DFT results

Al5P2AsN2 (I-4m2), at 1.5 GPa / PBEsol (remark: doubtful: two programs disagree under PBEsol) / n_e − n_o: 0.070
rock salt lead telluride / LDA / n_e − n_o: 0.000
Sc3Al2GaN6 (P3m1) / PBEsol / n_e − n_o: -0.016
Ca2ZnO3 (P-3m1) / r2SCAN (remark: doubtful: two programs disagree under PBEsol) / n_e − n_o: -0.041
cubic antiperovskite K3OI / PBEsol / n_e − n_o: 0.000
Ag3TaSSe3 (R3m), -2.25% biaxial strain in (0001), no Poisson relaxation / PBEsol (remark: doubtful: two programs disagree under PBEsol) / n_e − n_o: 0.045
HgZn3Se4 (P-43m) / EV93 / n_e − n_o: 0.000
CsLiTeCl6 (P312), under an applied pressure of 6 GPa / PBEsol (remark: doubtful: two programs disagree under PBEsol) / n_e − n_o: -0.035